First-principles data

When K2LiGaF6 (Fm-3m) (carriers: electrons) is calculated with PBEsol, with HSE06's band energies, the electron mobility μe along the most favorable axis, from full electron–phonon matrix elements is 20 cm²/(V s), the electron mobility weighted by the density-of-states effective mass to the power 3/2 is 10 cm²/(V s), the electron momentum scattering time is 7 fs, the relative contribution of acoustic phonons to the resistivity for conduction electrons, to the nearest 5 per cent is 0.0 % and the n-type density-of-states effective mass from HSE06 bands is 0.64 m_0.